Within PBEsol+DMFT, MgMo₂O₄ (Fd3̄m) is found to have a largest lasting moment of a d shell in the paramagnet of 0.448 μB and a largest instantaneous moment of a d shell of 1.779 μB.

Within PBEsol, BaMgPd₂Zn₂ (P3̄m1) (+1% isotropic strain within the (112̄0) plane) is found to have a lowest optical phonon at the zone centre (negative if imaginary) of 58.56 cm⁻¹.